DFT results

Within HSE06, Zn replacing Si (Zn_Si) in beta-Si3N4 (charge -1, spin 1/2, about Cs symmetry, nucleus: N with 2 Si at 1.74 Å and 1 Zn at 1.99 Å, with the most spin) is found to have a ¹⁴N principal hyperfine coupling constant (smallest in magnitude) of -9.36 MHz, a nitrogen-14 hyperfine interaction tensor eigenvalue with the middle absolute value of -9.92 MHz, an A(¹⁴N) principal value (largest in magnitude) of 98.9 MHz and a core-polarization correction to the ¹⁴N Fermi-contact hyperfine coupling of -35.9 MHz.